First-principles data

* C at void site 1 (no neighbors) in the film of an a-Ti₀.₅₀Si₀.₅₀/Si contact (sample 12): r2SCAN (VASP, relaxed) bulk-to-site segregation energy -0.719 eV, change in electron Schottky barrier height -0.0585 eV, volume increase due to the dopant 9.40 Å³
* Si⁰–Si²⁺–O diffusion pathway for phosphorus at the interface between (111) silicon and SiO₂ (model A, entry 60: Si–Si = 2.39 Å, Si–O–Si = 147°) subjected to -3.1% strain: PET-MAD (a learned potential) site energy difference (final site minus initial site) 1.79 eV, migration energy 1.84 eV